When In on the Mg site (site 3 of 3) in Mg5Pd4Sn in P4/mmm (substitution level 1/20) is calculated with PBEsol, the substitution energy is 0.45 eV.

When the (100) surface of KTlS in P21/m (11.1 Å film) is calculated with vdW-DF3-opt1 (remark: doubtful: it includes the strain energy of another functional's geometry), the surface energy is 0.26 J/m2.

We ran r²SCAN on the (101) face of La4Sc in I4/mmm (d_slab = 10.7 Å) and found that its mean distance to the nearest neighbour is 3.431 Å, its distance between the film's outermost nuclei is 9.902 Å and its shortest distance between two atoms is 3.249 Å.

When W on the Nb site in ordered NbGa1.5Al1.5 in P-4m2 (substitution level 1/8) is calculated with PBEsol (remark: doubtful), the substitution energy is 1.43 eV.